According to DFT-PBE, Ru2SrBaO6 [Amm2] has an a-axis lattice constant of 7.531 Å, a b lattice parameter of 3.278 Å, a cell length c of 10.47 Å, a density of 6.719 g/cm^3 and an average nearest-neighbour interatomic distance of 2.130 Å.
At the DFT-PBE level, brookite (TiO2) (-4.5% biaxial strain parallel to (001), zero out-of-plane strain) shows an average nearest-neighbour interatomic distance of 1.850 Å, a shortest Ti–X distance (X in the first shell) of 1.841 Å and a d_max from Ti to its first coordination shell of 2.014 Å.